Computed values

Calculations on gaseous Co(MeCp)(CO)2 with PBE0-D3(BJ) yield a shortest Co-C distance, centre to ligand of 1.721 angstrom, a d_max(Co-C), center to ligand of 2.093 angstrom, an IAO partial charge of the central Co atom of 0.65 e and an atoms-in-molecules (AIM) charge of the central Co atom of 0.59 e.